First-principles data

MgPt8 [I4/mmm], (110) surface, 5.9 Å film
functional: HISS
DOS within ~0.2 eV of E_F: 0.580 states/eV per atom